ordered Si$_{0.5}$Ge$_{0.5}$ (space group Pmma, orthorhombic), -1% isotropic strain within the (001) plane by GFN1-xTB (tight binding) => mean atomic volume 22.9 Å3/atom
Cu$_2$Pt (space group Fd$\bar{3}$m, cubic) by DFT (PBE) => DOS within ~0.2 eV of E$_F$ 0.355 states/eV per atom